Calculated properties

| Compound | Space group | System | Method | Result |
|---|---|---|---|---|
| RbPuCO₅ | P6₃/mmc | - | DFT (PBEsol) | total magnetic moment per atom 0.38 Bohr magnetons per atom |
| LaY₃As₄ | Cmmm | - | DFT (r2SCAN) | unit-cell parameter a 8.375 Å; lattice parameter b 11.84 Å; c-axis lattice parameter 4.189 Å; crystal density 5.639 g/cm^3; mean distance to the closest neighbouring atom 2.935 Å |
| Mg₂SnGeP₄ | I4̄ | - | DFT (r2SCAN) | unit-cell parameter a 5.819 Å; c-axis lattice parameter 11.08 Å; crystal density 3.221 g/cm^3; mean distance to the closest neighbouring atom 2.409 Å |
| Ba₂LaTaO₆ | R3̄ | pressurized to 6 GPa | DFT (r2SCAN) | orientationally averaged effective hole mass (harmonic average) 1.494 mₑ |